Calculated properties

Formula, System, Theory, Energy of a vacancy of Mg with the RPA's correction [eV]
antifluorite GeMg2, v_Mg^{0}, r²SCAN with the RPA's correction, 1.91